Formula  Case  Functional  Remark  Fermi-level-independent charge state in the band gap of amorphous InGaZnO4 [e]
an O vacancy near the interface of amorphous SiO2 on amorphous InGaZnO4 (model 2)  2.1 Å into the amorphous InGaZnO4 from interface 2, at a site bonded to 1 Ga + 2 In + 1 Zn  TASK  one site in one model; shallow levels aren't counted; a lower structure may be missing  2
Al-site In near the a-Al2O3/a-InGaZnO4 interface  a-Al2O3 side, 5.1 Å from interface 1, site with 5 O nearest neighbors  HISS  one site in one model; shallow levels aren't counted  0.00